DFT-r2SCAN gives RbCuUS₄ in P1̄ a volume of 24.4 Å³/atom.